At the harmonic transition-state theory on RPBE//rev-vdW-DF2 level, detachment of acac from BH₂ in BH₂OC(CH₃)(CHC(CH₃)(O))* on Rh(100), with both fragments remaining adsorbed (acac: acetylacetonate) (remark: further bonds break past the saddle) shows a log10 of the reverse rate coefficient in s⁻¹ per surface site at 300 °C, for unit coverages of the reacting species of 0.6 and a base-10 logarithm of the reactive sticking coefficient at 300 °C of -10.3.